DFT results

r2SCAN+rVV10 predicts that the ZnGa$_9$As$_9$S (11$\bar{2}$0) surface in R3m has an ionisation potential from a semi-local functional of 4.95 eV and an electron affinity (semilocal DFT) of 4.10 eV.

r2SCAN+rVV10 predicts that the Pr$_3$Si$_6$N$_{11}$ (110) surface in P4bm (atoms: as cut) (remark: 4f levels left out) has an ionisation potential from a semi-local functional of 4.06 eV and an electron affinity (semilocal DFT) of 0.74 eV.

r2SCAN meta-GGA gives the (112) surface of ZrGeO4 in I41/a an ionisation potential from a semi-local functional of 8.42 eV and an electron affinity (semilocal DFT) of 3.83 eV.

r2SCAN+rVV10 predicts that the (11-1) surface of BiInO4 in P2/c (remark: about 0.7 eV less on a face of like energy; a learned potential puts a cut that couldn't be used 0.18 J/m² lower) has an ionisation potential from a semi-local functional of 8.00 eV and an electron affinity (semilocal DFT) of 7.51 eV.